Calculated properties

## cubic lutetium pyrogermanate, substitutional Sb impurity at the Ge site, 1 in 8
HSE06 results
computed widest band gap in the vicinity of the Fermi level: 4.090 eV
computed energy separation between the highest filled and lowest empty states: 0.000 eV

## ZrSc4 (I4/m, tetragonal), (110) slab, 15.2 Å film
HISS results
remark: doubtful: it includes the strain energy of another functional's geometry
surface energy σ: 1.32 J/m^2